DFT results

[r²SCAN] Y atom dissolved interstitially in amorphous Ni50Ta50, atom relaxed after insertion at the largest voids, unweighted mean over sites (remark: this method missed its lab check; a learned potential made the glass; other atoms move most in some hops; single hops understate the barrier to diffusion): barrier of the easiest single hop = 1.91 eV